crystal  system  theory  mean Bader charge of Sc [e]  mean Bader charge of Hf [e]  mean Bader charge of Zr [e]  mean Bader charge of P [e]  mean Bader charge of O [e]
polar orthorhombic (Pca21) Hf0.5Zr0.5O2 with Sc on 6.25% of the cation sites and P on 6.25% of the cation sites  stress-free, one quasi-random Hf14Zr14Sc2P2O64 cell  r2SCAN+rVV10  2.13  2.73  2.69  3.77  -1.37